Calculated properties

Crystal, Space group, Functional, Remark, ω_max(Γ) [cm^-1]
B₂Os₃Y, P6/mmm, HSE06, without LO-TO splitting, 651
InNiY, P6₃/mmc, PET-OMat-S (machine-learned potential), without LO-TO splitting, 189
ordered Mg₀.₅Zn₀.₅ZrP₂O₈, C2/m, SevenNet-0 (machine-learned potential), without LO-TO splitting, 1156
TaMoRuIr5, Pmm2, SevenNet-0 (machine-learned potential), without LO-TO splitting, 179